At the HSE06 on r2SCAN geometries level, an O atom (bonded to 1 In and 2 Ga; 3.25 Å from the defect) at interstitial H (charge +1; as a hydroxyl; nearest metals Ga at 2.5 Å, Ga at 2.7 Å, In at 2.8 Å, Ga at 3.3 Å and Ga at 3.9 Å) in amorphous InGaZnO4 of low density (4.75 g/cm³) (remark: such values missed their lab check; a learned potential made the glass; includes a lasting rearrangement of the glass) shows a ¹⁷O NMR quadrupolar coupling parameter C_Q of 5.06 MHz.